Interstitial Ag in Mg2SnSe4 in Fd-3m was studied in r²SCAN+rVV10, where its change of the cell's net moment with one Ag atom added equals 0.00 μB.